Calculations on the initial uptake of HfCl4 with no inhibitor on bare Cu(111) versus amorphous Si2N2O with 1.7 NH2, 3.4 OH and 3.4 NH per nm² (precursor at 10 Pa) with transition-state theory on optB88-vdW//r²SCAN+rVV10 (no better than guessing on published processes) (remark: r2SCAN+rVV10 missed its lab check on sticking probabilities; first steps on ideal surfaces, not a film's selectivity; one patch of a glass that a learned potential made; the limits are for a further step that takes 1 s or no time; the slab has a lower form; this approach missed its lab check on selectivity; uptake on Si2N2O may be too high) yield a lower limit of log10 of the uptake rate on Cu(111) over that on Si2N2O (150 °C) of -8.1, a lower limit of log10 of the uptake rate on Cu(111) over that on Si2N2O (250 °C) of -9.6, a lower limit of log10 of the uptake rate on Cu(111) over that on Si2N2O (350 °C) of -10.6, a upper limit of log10 of the uptake rate on Cu(111) over that on Si2N2O (150 °C) of 0.0, a upper limit of log10 of the uptake rate on Cu(111) over that on Si2N2O (250 °C) of 0.0 and a upper limit of log10 of the uptake rate on Cu(111) over that on Si2N2O (350 °C) of 0.0.